Formula & Case & Theory & Remark & rms EPR linewidth ΔB_rms (whole pattern, In, Ga and H hyperfine structure) [mT] & rms width of the whole ESR spectrum from In, Ga and H hyperfine coupling with the dominant nucleus omitted [mT] & Unpaired-spin participation ratio relative to the cell size (about 170 atoms) \\
\hline
non-crystalline InGaZnO4 & O vacancy (charge +1; the missing O was bonded to 1 In, 1 Ga and 2 Zn; nearest metals Ga at 1.9 Å, Zn at 2.3 Å, In at 2.4 Å, Zn at 2.4 Å and In at 3.6 Å) & r2SCAN & not checked against measurements; a learned potential made the glass; it may ionize in a larger cell; this form is never the stable one in HSE06 & 97.8 & 23.1 & 0.034 \\